DFT results

Compound & Symmetry & Case & Functional & Result \\
\hline
tetragonal V3Cr5 & P4/mmm & - & PET-OMat-S (machine-learned potential) & bulk modulus 215 GPa \\
monoclinic WMo2Se4Te2 & Cm & - & PET-OMat-S+D3(BJ) (machine-learned potential) & bulk modulus 55 GPa \\
cubic cadmium hexafluorozirconate(001) & Fm-3m & slab thickness = 4.2 Å & r²SCAN & ionization energy 9.55 eV \\
trigonal Ni2AgCuAl6(11-20) & P3m1 & slab thickness = 4.1 Å & HSE06 & calculated band gap 0.00 eV \\